We ran SCAN on Cu3NbS4 (I-42m) (remark: doubtful: it includes the strain energy of another functional's geometry) and found that its formation energy per atom is -0.67 eV/atom.